DFT results

FrScO<sub>2</sub> (space group P6<sub>3</sub>/mmc, No. 194) was studied in HSE03+SOC (remark: without LO-TO splitting), where its highest zone-center phonon equals 564 cm-1. Al<sub>4</sub>BNP<sub>4</sub> (space group R3m, No. 160) was studied in PET-OMAD-S (machine-learned potential) (remark: without LO-TO splitting), where its highest zone-center phonon equals 702 cm-1.